Task: estimate the r2SCAN result for F6MgRbTl (Imma).
Answer: electron effective mass 0.92 electron masses